tetragonal MgHgCd₂Se₄ (magnesium mercury cadmium selenide) in I4̄2m
functional: r²SCAN+rVV10 and r²SCAN
11 component of the elastic stiffness tensor in Voigt notation: 63.1 GPa
12 component of the elastic stiffness tensor in Voigt notation: 47.4 GPa
13 component of the elastic stiffness tensor in Voigt notation: 47.7 GPa
33 component of the elastic stiffness tensor in Voigt notation: 64.3 GPa
44 component of the elastic stiffness tensor in Voigt notation: 21.7 GPa
66 component of the elastic stiffness tensor in Voigt notation: 21.7 GPa

monoclinic CsVP₂S₇ in C2
functional: r2SCAN
energy above the hull (EAH): 0.0 meV per atom
cohesive energy per atom: 3.77 eV/atom
mass density: 2.72 g cm⁻³

monoclinic Cu₂ZnSiSeS₃ in Cm
functional: r2SCAN
per-axis u_rms of Si at T = 0 K: 4.7 pm
per-axis u_rms of Si at room temperature: 8.2 pm
per-axis u_rms of S at T = 0 K: 4.9 pm
per-axis u_rms of S at room temperature: 8.9 pm
per-axis u_rms of Cu at T = 0 K: 5.2 pm
per-axis u_rms of Cu at room temperature: 12.0 pm

NiTe in R-3m
functional: r²SCAN+rVV10
percent change in lattice parameter a per 1% change in volume: 0.23
percent expansion of the c axis for 1% volume expansion: 0.53

D022 TaGa₃
functional: HSE06 + spin-orbit coupling
undoped electrical conductivity over relaxation time at room temperature: 83 ×10¹⁸ per Ω m s
undoped electrical conductivity over relaxation time at 600 K: 86 ×10¹⁸ per Ω m s
undoped electrical conductivity over relaxation time at 900 K: 94 ×10¹⁸ per Ω m s

rhombohedral NiPdF₆ (nickel palladium fluoride) in R3̄, at 600 K
functional: r²SCAN+U
frequency at which the normalised accumulated lattice thermal conductivity for 100 nm crystallites reaches 50%: 78 cm-1
frequency at which the normalised accumulated lattice thermal conductivity for 100 nm crystallites reaches 90%: 179 cm-1

monoclinic AgCu₂PdF₈ (silver copper palladium fluoride) in C2/m
functional: r2SCAN
remark: may be too low, without LO-TO splitting
max. phonon frequency: 493 cm-1

LaCO in C2/m
functional: r2SCAN
remark: without LO-TO splitting
top zone-centre optical mode: 1921 cm-1

orthorhombic LaYS₃ (lanthanum yttrium sulfide) in Pnma
functional: r2SCAN
max. phonon frequency: 333 cm-1
highest LO phonon frequency at Γ: 333 cm-1
⟨ωph⟩: 184 cm-1
Debye temperature from the first moment of the phonon density of states: 352 K
largest phonon band gap: 0 cm-1
zero-point vibrational energy (ZPVE): 34.2 meV per atom

monoclinic RhSbO₄ in P2₁/c, at 300 K
functional: r2SCAN
cubic-to-harmonic force ratio in percent at classical thermal displacements: 12
percentage share of four-phonon interactions in the scattering of heat-conducting phonons: 24
percentage of κ_lat carried by phonon coherences: 1

monoclinic CaMgSi₂O₆ in C2/c, valence-band holes
functional: HSE06 + spin-orbit coupling
remark: The holes are so heavy that they may hop rather than move in bands, which the calculation assumes
Seebeck coefficient S at T = 600 K and doping concentration 1e+18 cm⁻³: 836 μV/K
Seebeck coefficient S at T = 600 K and doping concentration 1e+19 cm⁻³: 637 μV/K
Seebeck coefficient S at T = 600 K and doping concentration 1e+20 cm⁻³: 439 μV/K
Seebeck coefficient S at T = 600 K and doping concentration 1e+21 cm⁻³: 243 μV/K

orthorhombic Ag₂CdGeS₄ in Pmn2₁, at 300 K
functional: r2SCAN
frequency at which the normalised accumulated lattice thermal conductivity for 100 nm crystallites reaches 50%: 27 cm-1
frequency at which the normalised accumulated lattice thermal conductivity for 100 nm crystallites reaches 90%: 95 cm-1